crystal  case  theory  remark  result
a-Al2O3 with OH (reconstructed)  recoil ejection of Al from the surface, kick along the outward normal to the Al atom, which has 4 Al-O bonds to the surface and lies 3.04 Å below the highest atom, 1.11 nm² cell at 0 K, one trajectory after a recoil of 20.33 eV  r2SCAN molecular dynamics  a learned potential made the glass  upward displacement of the Al atom at 4.53 fs 0.54 Å; upward displacement of the Al atom at 9.34 fs 1.07 Å; upward displacement of the Al atom at 13.73 fs 1.52 Å; upward displacement of the Al atom at 19.75 fs 2.05 Å; upward displacement of the Al atom at 26.98 fs 2.58 Å; upward displacement of the Al atom at 33.96 fs 3.03 Å
initially bare Al(111), then modified (added F: 29.0 per nm²)  recoil ejection of Al from the surface, kick along the outward normal to the Al atom, which has 6 Al-F and 3 Al-Al bonds to the surface and lies 0.98 Å below the highest atom, 0.83 nm² cell at 0 K, one trajectory after a recoil of 22.91 eV  r2SCAN molecular dynamics  -  upward displacement of the Al atom at 4.28 fs 0.54 Å; upward displacement of the Al atom at 8.94 fs 1.07 Å; upward displacement of the Al atom at 13.04 fs 1.52 Å; upward displacement of the Al atom at 18.05 fs 2.06 Å; upward displacement of the Al atom at 22.48 fs 2.51 Å; upward displacement of the Al atom at 28.44 fs 3.04 Å